{"compound": "MgInBi2", "space_group": "P4/mmm", "method": "r2SCAN+rVV10", "width of hyperbolic range [eV]": 0.00, "mean interband ε2 from 800 to 2500 nm": 33}
{"compound": "Ba3Fe2TiO9", "space_group": "#186", "method": "r2SCAN+U", "electrons per atom (filled shells, O 2p)": 5.1, "band centre from the valence band top (filled shells, O 2p) [eV]": -2.09}
{"compound": "Ca2AuP2", "space_group": "#12", "method": "r²SCAN", "nearest neighbours (P–P) [Å]": 2.22, "nearest neighbours (Au–P) [Å]": 2.41, "nearest neighbours (Ca–P) [Å]": 2.85}
{"compound": "Tl3UI2F6", "space_group": "#12", "method": "HSE", "sizes of the largest moments within atomic spheres (U) [μB]": 0.86}